We ran HSE06 on the N–Y complex (N(O)–Y(Zr)) in ordered Hf₀.₅Zr₀.₅O₂ in Pc, #7 (an ordered alloy, in its lowest form at each charge) (remark: not checked against measurements) and found that its (2+/+) thermodynamic transition level above the valence band edge is 1.84 eV, its pressure coefficient of the (+2/+1) transition level relative to the valence band maximum is -3 meV/GPa and its rate of change with pressure of EC − ET for the (+2/+1) level is 14 meV/GPa.